According to r2SCAN+rVV10, a surface O atom (bonded to 2 Zr, and to Mg of the adsorbate; level with the adsorbate-free surface's top heavy atom) beside intact adsorbed MgCp2 on pristine monoclinic ZrO$_2$($\bar{1}$11) (adsorption density 0.75 nm⁻²) (remark: partly dissociated, with a bond stretched by over 18%) has a shortest bond length O-Zr of 2.06 Å, a longest bond length O-Zr of 2.08 Å and a bond length O-Mg (to the adsorbate) of 1.92 Å.